Computed values

baddeleyite-type (P21/c) HfO2 with Sn substituting 6.25% of the cations and uncompensated vacancies on 3.12% of the O sites, no applied stress, one SQS realization with cell contents Hf30Sn2O62 / r²SCAN+rVV10 / mean BEC of Sn 3.33 e / mean BEC of Hf 5.17 e / mean BEC of O -2.61 e
Hf0.5Zr0.5O2 (Pca2₁) doped with Sn at 12.5% of the cation sublattice, no applied stress, one SQS realization with cell contents Hf14Zr14Sn4O64 / r²SCAN+rVV10 / mean BEC of Sn 4.56 e / mean BEC of Hf 5.22 e / mean BEC of Zr 5.31 e / mean BEC of O -2.59 e
Hf0.5Zr0.5O2 (Pca2₁) doped with Sn at 18.8% of the cation sublattice, no applied stress, one SQS realization with cell contents Hf13Zr13Sn6O64 / r²SCAN+rVV10 / mean BEC of Sn 4.53 e / mean BEC of Hf 5.21 e / mean BEC of Zr 5.30 e / mean BEC of O -2.56 e
HfO2 (Pca2₁) doped with Sn at 6.25% of the cation sublattice, (001) film, biaxial strain ε = -2%, one quasi-random cation arrangement in a Hf30Sn2O64 cell / r²SCAN+rVV10 / mean BEC of Sn 4.57 e / mean BEC of Hf 5.20 e / mean BEC of O -2.58 e
HfO2 (Pca2₁) doped with Sn at 6.25% of the cation sublattice, no applied stress, one SQS realization with cell contents Hf30Sn2O64 / r²SCAN+rVV10 / mean BEC of Sn 4.55 e / mean BEC of Hf 5.19 e / mean BEC of O -2.58 e
Sn-doped, O-deficient polar orthorhombic Pca2_1 HfO2 with Sn on 6.25% of cation sites and uncompensated vacancies on 1.56% of O sites, no applied stress, one SQS realization with cell contents Hf30Sn2O63 / r²SCAN+rVV10 / mean BEC of Sn 4.01 e / mean BEC of Hf 5.21 e / mean BEC of O -2.61 e
tetragonal ZrO2:Sn (P42/nmc, Sn at 12.5% of cations), no applied stress, one SQS realization with cell contents Zr28Sn4O64 / r²SCAN+rVV10 / mean BEC of Sn 4.42 e / mean BEC of Zr 5.40 e / mean BEC of O -2.64 e